Calculated properties

We ran DFT-r2SCAN on an isolated sheet of ordered InSe$_{0.5}$S$_{0.5}$ (under an in-plane biaxial strain of +0.5%) and found that its m$_e$* is 0.23 mₑ.

When the yttrium scandium aluminum oxide YScAl$_2$O$_6$ in No. 14 (external pressure of 7.5 GPa) is calculated with DFT-r2SCAN, the m$_e$* is 0.55 mₑ.

When the lead tin oxide PbSnO$_2$ in No. 99 is calculated with PBE+D3, the m$_e$* is 0.28 mₑ.

We ran DFT-PBE on Zn$_8$S$_4$Te$_3$Se in No. 156 and found that its m$_e$* is 0.12 mₑ.

When TiSi$_7$C$_8$ in No. 156 (biaxially strained by -3% in the (0001) plane) is calculated with DFT (LDA), the m$_e$* is 1.57 mₑ.

We ran DFT-PBEsol on ordered Na$_{0.25}$Li$_{1.75}$O in No. 8 (+1% equibiaxial strain in (010), other strain components zero) and found that its m$_e$* is 0.64 mₑ.

When Zn$_5$Mg$_3$SSe$_7$ in No. 6 (biaxially strained by +3% in the (010) plane) is calculated with TPSS, the m$_e$* is 0.14 mₑ.

When Ti3SiO8 in P2/m (-2.4% biaxial strain in the (001) plane) is calculated with DFT-PBEsol (remark: doubtful), the m$_e$* is 0.99 mₑ.

When the scandium yttrium aluminum nitride ScYAlN$_3$ in No. 156 is calculated with DFT-PBEsol (remark: doubtful: the gap is so narrow that the bands may be inverted), the m$_e$* is 0.27 mₑ.

When monoclinic HfO2 in P21/c (-2% biaxial strain in the (001) plane) is calculated with DFT-PBEsol, the m$_e$* is 1.48 mₑ.

When ordered Ga$_{0.5}$Al$_{0.5}$N in No. 156 is calculated with DFT-r2SCAN, the m$_e$* is 0.24 mₑ.

When SnCa$_2$GeF$_8$ in No. 99 (in the unit cell of Sr$_2$SnGeF$_8$) is calculated with r2SCAN+rVV10, the m$_e$* is 0.82 mₑ.

When SnSi4Ge5 in I-4 (-1.6% uniaxial strain along [001]) is calculated with GLLB-SC, the m$_e$* is 0.27 mₑ.

We ran GFN1-xTB (tight binding) on an isolated sheet of ordered MoSe$_{1.75}$S$_{0.25}$ and found that its m$_e$* is 0.59 mₑ.

We ran PBE+D3(BJ) on HgSO4 in F-43m and found that its m$_e$* is 0.44 mₑ.

When the barium zirconium titanium oxide Ba$_3$Zr$_2$TiO$_9$ in No. 164 is calculated with DFT-PBE, the m$_e$* is 0.66 mₑ.

We ran DFT-r2SCAN on the lanthanum bismuth oxide LaBi$_3$O$_8$ in No. 8 and found that its m$_e$* is 1.72 mₑ.

We ran rev-vdW-DF2 on ordered MoSe$_{1.75}$Te$_{0.25}$ in No. 8 (remark: doubtful) and found that its m$_e$* is 0.56 mₑ.

When cinnabar mercury telluride is calculated with GLLB-SC, the m$_e$* is 0.42 mₑ. As measured, HgTe (F-43m) has an electron mass of 0.029 m_e (2e+15 carriers per cm³, bulk).

We ran optB88-vdW on barium manganite (BaMnO$_3$) in No. 160 and found that its m$_e$* is 2.91 mₑ.

We ran DFT-PBEsol on In$_2$NBr in No. 160 (external pressure of 2 GPa) and found that its m$_e$* is 0.29 mₑ.

We ran DFT-PBE on ZrHfGe$_2$O$_8$ in No. 82 (-0.5% uniaxial deformation along [110]) (remark: doubtful) and found that its m$_e$* is 0.81 mₑ.

We ran DFT-PBEsol on LAO (LaAlO$_3$) in No. 74 (external pressure of 4.5 GPa) and found that its m$_e$* is 0.60 mₑ.

We ran DFT (LDA) on the titanium ruthenium oxide TiRuO$_3$ in No. 161 and found that its m$_e$* is 1.31 mₑ.